Simulation summary

According to SevenNet-l3i5+D3(BJ) (machine-learned potential), As1 Hg1 O6 Sb1 (space group #149) has a Voigt–Reuss–Hill shear modulus of 36.06 GPa, a Young's modulus (Voigt–Reuss–Hill average) of 97.94 GPa, a highest zone-center phonon frequency of the computed cell of 677.8 cm^-1, a mixing energy relative to HgAs2O6 and HgSb2O6 in the P-31m structure of 12.93 meV per atom and a Voigt-Reuss-Hill Poisson ratio ν_VRH of 0.358. At the MACE-MPA-0+D3(BJ) (machine-learned potential) level, Ge3 N4 O2 Si1 (space group #1) shows a Voigt–Reuss–Hill shear modulus of 61.13 GPa, a Young's modulus (Voigt–Reuss–Hill average) of 149.5 GPa, a highest zone-center phonon frequency of the computed cell of 931.8 cm^-1, a mixing energy relative to Ge2N2O and Si2N2O in the Cmc21 structure of 1.535 meV per atom, a Voigt-Reuss-Hill Poisson ratio ν_VRH of 0.223 and a polycrystalline P-wave velocity of 6.427 km/s.